Computed values

When monoclinic VO (C2/m) is calculated with r²SCAN+U, the net magnetization is 0.00 μB/atom.
We ran r²SCAN+rVV10 on Bi2SeS2 (R3m) and found that its shear modulus is 21 GPa and its elastic modulus (E) is 53 GPa.
When InO (I4/mmm) is calculated with r²SCAN+rVV10, the theoretical density is 6.03 g cm⁻³, the E$_{compound}$ − E$_{competing}$ phases is 21 meV atom⁻¹ and the cohesive energy is 4.32 eV atom⁻¹.
We ran r²SCAN+rVV10 on cubic Na$_9$Tl$_3$Bi$_4$ (Pm$\bar{3}$m) and found that its shear modulus is 19 GPa and its elastic modulus (E) is 46 GPa.
When orthorhombic BNH (Cmcm) is calculated with r²SCAN+rVV10, the ΔE$_f$ is -0.84 eV atom⁻¹.
When tetragonal MgMnPd (P4/mmm) is calculated with r2SCAN, the net magnetization is 0.00 μB/atom.
When tetragonal Al$_2$BiP (I$\bar{4}$2d) is calculated with HSE06+D3, the computed smallest direct gap is 1.41 eV, the computed E$_g$ (with SOC) is 1.12 eV, the theoretical density is 4.99 g cm⁻³ and the E$_{compound}$ − E$_{competing}$ phases is 83 meV atom⁻¹.
We ran r²SCAN+rVV10 on rhombohedral AgBi$_5$Te$_2$ (R3m) and found that its theoretical density is 8.99 g cm⁻³, its E$_{compound}$ − E$_{competing}$ phases is 43 meV atom⁻¹, its cohesive energy is 2.69 eV atom⁻¹ and its Fermi-level density of states is 0.103 per eV per atom.
We ran r²SCAN+rVV10 on cubic AgGa$_3$ (Pm$\bar{3}$m) and found that its ΔE$_f$ is 0.14 eV atom⁻¹.
We ran r2SCAN on the orthorhombic Li$_3$MgHf$_{12}$N$_{16}$(130) surface (Immm) and found that its surface energy γ is 1.80 J m⁻².
We ran r²SCAN+rVV10 on rhombohedral LiIn$_2$GeSb (R3m) and found that its computed band gap is 0.00 eV.
We ran r2SCAN on orthorhombic Ni$_3$Ge$_2$ (Pmma) and found that its smallest zone-centre mode Grüneisen parameter γ$_i$ (ω > 50 cm⁻¹) is 0.71, its −∂ln ω/∂ln V of the highest-frequency phonon at Γ is 1.95, its pressure coefficient dν/dP of the highest optical mode at Γ is 3.70 cm⁻¹ per GPa, its highest Γ-point phonon frequency without LO–TO splitting is 331 cm⁻¹, its pressure-induced shift rate of the highest-frequency Raman peak is 2.90 cm⁻¹ per GPa and its bulk modulus K under hydrostatic loading is 174 GPa.
When rhombohedral Ti$_2$NbCN$_2$ (R$\bar{3}$m) is calculated with r2SCAN, the incompressibility is 299 GPa.
We ran r2SCAN on rhombohedral Hf$_6$WO$_6$N$_6$ (R$\bar{3}$) and found that its ΔE$_f$ is -2.55 eV atom⁻¹.
When tetragonal ZnSiN$_2$ (I$\bar{4}$2d) (temperature: 300) is calculated with Boltzmann equation in PET-MAD, on a structure that the potential relaxed and DFT didn't, the relative coherence contribution to the lattice thermal conductivity at 300 K (BTE, machine-learned potential) is 0.42 %, the relative contribution of four-phonon processes to the scattering of heat-carrying modes at 300 K, from the Boltzmann transport equation with a machine-learned potential is 4.4 %, the phonon mean free path at 50% cumulative lattice thermal conductivity at 300 K (BTE, machine-learning potential) is 435.9 nm, the phonon thermal conductivity along a at 300 K from the BTE with MLIP force constants is 51.08 W/mK, the MLIP-based phonon thermal conductivity in the b direction at 300 K from Boltzmann transport theory is 51.08 W/mK and the c-axis κ$_{lat}$ at 300 K from Boltzmann transport with a machine-learned force field is 51.88 W/mK.
When the (100) surface of tetragonal CoTaO4 (P-42_1m, #113) (spin-restricted) is calculated with r2SCAN, the surface energy γ is 1.58 J m⁻².
We ran r2SCAN on orthorhombic HfTiAl$_5$Si (Pmm2) and found that its ΔE$_f$ is -0.43 eV atom⁻¹.
We ran Boltzmann equation in r²SCAN+U on tetragonal AgPb$_2$Ni$_2$V$_3$O$_{12}$ (I4$_1$/acd) (temperature: 300) and found that its mode-averaged phonon linewidth normalized by frequency at 300 K in r2SCAN with a Hubbard U correction is 4.2 % and its fraction of the lattice thermal conductivity from wave-like tunneling at 300 K in r2SCAN with a Hubbard U correction is 50 %.
When rhombohedral Ca$_2$Pt$_9$Ga$_8$ (R$\bar{3}$m) is calculated with r2SCAN, the theoretical density is 12.39 g cm⁻³, the E$_{compound}$ − E$_{competing}$ phases is 64 meV atom⁻¹, the cohesive energy is 4.88 eV atom⁻¹ and the Fermi-level density of states is 0.32 per eV per atom.
We ran r2SCAN on HfTiSn2O6 (R3m) and found that its atomic volume is 13.4 Å3/atom.
We ran r²SCAN+D4 on rhombohedral SiAs$_2$Te$_4$ (R$\bar{3}$m) and found that its shear modulus is 28 GPa and its elastic modulus (E) is 67 GPa.
When K3La2O4 (P-3m1) is calculated with r2SCAN, the theoretical density is 3.81 g cm⁻³, the E$_{compound}$ − E$_{competing}$ phases is 42 meV atom⁻¹, the cohesive energy is 4.92 eV atom⁻¹ and the Fermi-level density of states is 0.07 per eV per atom.
We ran r²SCAN+rVV10 on triclinic HgIn$_2$O$_2$IBr$_2$ (P$\bar{1}$) and found that its shear modulus is 12 GPa and its elastic modulus (E) is 29 GPa.
When Ca4GeTe5 (R-3m) is calculated with r²SCAN+rVV10, the shear modulus is 29 GPa and the elastic modulus (E) is 71 GPa.
We ran r2SCAN on wurtzite BAs (P63mc) and found that its ΔE$_f$ is -0.09 eV atom⁻¹.
We ran r2SCAN on cubic PbRe$_4$O$_{12}$ (Im$\bar{3}$m) and found that its electrical resistivity at 300 K is 7.7 uOhm cm.
We ran r2SCAN on the trigonal ScCuZnAsP(0001) surface (P3m1) and found that its surface energy γ is 0.75 J m⁻².
When RaTiO3 (R3m) is calculated with r2SCAN, the net magnetization is 0.00 μB/atom.
We ran G0W0 with the Wannier-Mott model (from r²SCAN) on orthorhombic MgZnAl$_2$Sb$_2$Te$_2$ (Pmn2$_1$) (remark: with the binding by the Wannier-Mott model) and found that its computed optical gap E$_{opt}$ from G_0W_0 plus the Bethe-Salpeter equation is 2.34 eV and its lowest direct excitonic transition energy from G₀W₀ and the Bethe–Salpeter equation is 2.34 eV.
When ZnCl2 (P-3m1) is calculated with HSE06+D3, the computed band gap is 5.85 eV.
We ran rev-vdW-DF2 on rhombohedral PdAs$_2$Te$_2$ (R$\bar{3}$m) and found that its net magnetization is 0.00 μB/atom.
We ran r²SCAN+rVV10 on orthorhombic LiBaN (Pca2$_1$) and found that its theoretical density is 4.82 g cm⁻³ and its cohesive energy is 3.44 eV atom⁻¹.